Computed values

When a Co(Ni) center in Pb3NiY5 [P63/mcm] (substituted fraction x = 1/4) is calculated with r2SCAN+rVV10, the substitution energy E_sub is 0.76 eV.
When a (100)-oriented surface of Hg3SeTe2 [I-4m2] (slab thickness = 9.1 Å) is calculated with DFT-PBEsol, the surface formation energy is 0.17 J m-2.
We ran PET-MAD-S 1.6 (machine-learned potential) on a neutral He interstitial in CsPd2F5 [C2/m] (32-atom cell, from the pure elements) (remark: doubtful: the cells may differ in a second way, such as a distortion that only some of them made, so their differences needn't come from the stated change) and found that its defect formation energy is 0.25 eV.
When RbCs3C4O4 [Amm2] is calculated with vdW-DF-C09, the effective mass of electrons is 0.56 m_e.
We ran DFT-r2SCAN on Ga2IrV4Zr [I4/mmm] and found that its density is 8.965 g/cm³, its average nearest-neighbor distance ⟨d_NN⟩ is 2.635 Å, its lattice parameter a is 4.577 Å, its lattice parameter c is 11.08 Å, its average distance from Zr to its 14 nearest neighbors is 2.881 Å and its average distance from V to its 14 nearest neighbors is 2.850 Å.
We ran DFT-r2SCAN on a Pb(Bi) center in BiRh2La5 [Fmmm] (substituted fraction x = 1/4) and found that its substitution energy E_sub is 0.56 eV.
When a (100)-oriented surface of Sn2RhNiLa [P4/nmm] (slab thickness = 4.4 Å) is calculated with DFT-PBEsol, the WF is 3.75 eV.
When SnSc2N [R-3m] is calculated with SevenNet-l3i5 (machine-learned potential), the average volume per atom is 17.4 Å³/atom.
When Sn2Nb2S7Se [P3m1] is calculated with DFT (LDA), the density of electronic states g(E) within roughly 0.4 eV on either side of the Fermi level is 0.341 states/eV per atom.
We ran DFT-PBEsol on a P(S) center in V2CS [R-3m] (substituted fraction x = 1/7) and found that its density of electronic states g(E) within roughly 0.4 eV on either side of the Fermi level is 0.642 states/eV per atom.
When a (100)-oriented surface of trirutile V2WO6 (slab thickness = 9.3 Å) is calculated with DFT-r2SCAN (remark: doubtful: the run may have ended in a false, metastable or unconverged electronic or spin state), the WF is 5.49 eV.
When a B(Ni) center in Al2NiO4 [I41/amd] (substituted fraction x = 1/4) is calculated with DFT-r2SCAN (remark: doubtful: the cells may be in different spin or electronic states, so their differences needn't come from the stated change), the density of electronic states g(E) within roughly 0.4 eV on either side of the Fermi level is 0.213 states/eV per atom.
We ran DFT-r2SCAN on S substituting for As (site 1 of 2) in B4PAs2Sb [Cm] (1 in 12) and found that its substitution energy E_sub is 1.62 eV.
When BiSrK [P4/nmm] is calculated with PET-OMAD-S (machine-learned potential), the average volume per atom is 44.6 Å³/atom.
When a La(Hf) center (4-fold site) in Hf3Ge2 [P4/mbm] (substituted fraction x = 1/18) is calculated with DFT-r2SCAN, the lattice parameter a is 7.213 Å, the lattice parameter c is 3.679 Å, the average distance from the impurity site to the 4 nearest atoms is 2.915 Å and the lattice volume change on a per-atom basis is 2.125 %.
We ran DFT-PBEsol on AlGa2AsSb2 [P1] and found that its photon energy at which the absorption coefficient reaches 10 μm⁻¹ is 1.472 eV, its reflectance at 589 nm is 44.64 %, its refractive index at 589 nm is 4.375, its extinction coefficient k at 589 nm is 1.649, its refractive index at 193 nm is 0.752 and its extinction coefficient k at 193 nm is 2.317.